First-principles data

Al2SnS (#122); SevenNet-0 (machine-learned potential) (remark: without LO-TO splitting); highest phonon wavenumber at q = 0 (without LO–TO splitting) 305 1/cm
HfTa2TiO8 (#10), at a pressure of 5 GPa; r²SCAN; electronic DOS in a window of about ±0.4 eV centered on the Fermi energy 0.294 states/eV per atom; spin polarisation in the vicinity of the Fermi level 66.50 %; highest spin magnetic moment among all atomic sites 0.885 Bohr magnetons
SnAu2SbBi2 (#8), at a pressure of 1 GPa; GGA-PBEsol; d_max from Sn to its first coordination shell 3.470 Å; volumetric change -1.330 %
CdAg3 (#221); WC; volume per atom 17.4 A^3/atom